Calculated properties

PBEsol on HSE06 geometries run on β-Si3N4, C_Si-H_i complex, charge 0, spin 1/2, about Cs symmetry, nucleus: N with 1 C at 1.47 Å and 2 Si at 1.77 to 1.80 Å, 1.47 Å from the atom with the most spin, mean of 2 alike (remark: this charge is never the stable one) finished: ¹⁴N isotropic hyperfine coupling constant = 8.75 MHz, ¹⁴N anisotropic hyperfine constant b (A∥ = a + 2b) = 3.06 MHz, spin-up minus spin-down electron count in the atom's Voronoi cell = 0.069 electrons
PBEsol on HSE06 geometries run on GaN, Fe_Ga-V_N complex, charge 0, spin 2, about Cs symmetry, nucleus: N with 3 Ga at 1.91 to 1.94 Å and 1 Fe at 2.02 Å, 2.02 Å from the atom with the most spin, mean of 2 alike finished: ¹⁴N isotropic hyperfine coupling constant = 3.15 MHz, ¹⁴N anisotropic hyperfine constant b (A∥ = a + 2b) = 0.72 MHz, ¹⁴N nuclear quadrupole coupling constant = -0.68 MHz, spin-up minus spin-down electron count in the atom's Voronoi cell = 0.106 electrons
PBEsol on HSE06 geometries run on sinoite (Si2N2O), Al_Si defect, charge +1, spin 1, about C1 symmetry, nucleus: N with 2 Si at 1.76 to 1.77 Å and 1 Al at 1.90 Å, with the most spin, mean of 2 alike finished: ¹⁴N isotropic hyperfine coupling constant = 5.31 MHz, ¹⁴N anisotropic hyperfine constant b (A∥ = a + 2b) = 10.9 MHz, ¹⁴N nuclear quadrupole coupling constant = 2.06 MHz, spin-up minus spin-down electron count in the atom's Voronoi cell = 0.478 electrons
r²SCAN on HSE06 geometries run on wurtzite AlN (P63mc), Al on N's site, charge -1, spin 1/2, about Cs symmetry, nucleus: N with 4 Al at 1.86 to 1.91 Å, 3.15 Å from the atom with the most spin, mean of 2 alike (remark: in a test radical the isotropic part was over 25% off the all-electron value) finished: ¹⁴N isotropic hyperfine coupling constant = 24.2 MHz, ¹⁴N anisotropic hyperfine constant b (A∥ = a + 2b) = 3.55 MHz